Simulation summary

1. NbW6CN6 (P3m1), As substituting for N (site 4 of 6), 16.7% As: DFT-HSE06 average DOS within approximately ±0.4 eV of the Fermi level 0.312 states/eV per atom
2. HgSnBi₂ (#225), Al on the Sn site, 1/8 substitution: PET-OMat-S (machine-learned potential) energy of substitution 0.17 eV
3. BaRu₂O₈ (#12), (110) surface, 14.1 Å thick: DFT-HSE06 (remark: doubtful) electron affinity χ 6.14 eV
4. InGa2PSb2 (Cm): DFT-PBEsol enthalpy of formation -0.13 eV/atom